orthorhombic TiGeSi(010) slab (Fdd2, no. 43), 4.3 Å film by DFT (PBEsol) => near-Fermi-level density of states (DOS, window half-width ≈ 0.2 eV) 0.757 states/eV per atom
cubic VC(001) slab, 16.6 Å film by DFT (PBEsol) (remark: doubtful: it includes the strain energy of another functional's geometry) => surface energy σ 1.5 J m⁻²; vs lab value: VC (Fm-3m): mean surface energy 1.35 J/m²
monoclinic IrPt2PdSi4 (Pm, no. 6), point defect Ir_Pt× (next to 2 Pd, 2 Pt and 6 Si), 32-atom cell by DFT (PBE) => avg. 1NN radial relaxation around the defect (+ outward, − inward) -0.021 Å, maximum host-atom displacement 0.061 Å
Cs2NaLiH4O4 (Cm) by DFT (PBE) (remark: doubtful: it includes the strain energy of another functional's geometry) => formation energy per atom -1.3 eV per atom
CrB-type NiB(100) slab, 7.2 Å film by BLYP (remark: doubtful: it includes the strain energy of another functional's geometry) => surface energy σ 1.6 J m⁻²
orthorhombic Si2CGe(100) slab (Pmn21, no. 31), 10.2 Å film by DFT-LDA (remark: doubtful: it includes the strain energy of another functional's geometry) => surface energy σ 1.2 J m⁻²
monoclinic ordered Hf0.5Ti0.5O2(010) slab (P21/m, no. 11), 7.3 Å film by DFT (PBEsol) => valence band maximum below the vacuum level 7.4 eV
CrOCl (Pmmn), sheet, 3 layers by r2SCAN+rVV10 => mh* (harmonic average over directions) 0.881 m_e, largest atomic spin magnetic moment 2.436 μB
rhombohedral CoNi3Si4 (R3, no. 146) by r2SCAN meta-GGA => near-Fermi-level density of states (DOS, window half-width ≈ 0.4 eV) 0.278 states/eV per atom
LaBi, slab cut parallel to the (001) plane, about 10 Å thick by LDA (VWN) (remark: doubtful) => near-Fermi-level density of states (DOS, window half-width ≈ 0.2 eV) 0.104 states/eV per atom
hexagonal-diamond Ge (P63/mmc), (10-10) surface, 3.5 Å film, hydrogen-capped by HSE06 hybrid DFT => valence band maximum below the vacuum level 5.2 eV
TiTaNbC3 (Pm), neutral C vacancy (site 3 of 6), 24-atom cell, from the pure elements by DFT (PBEsol) => formation energy E_f 0.6 eV